[r2SCAN+rVV10] Ti₅CN₄ in R3̄m: volume = 9.6 Å3/atom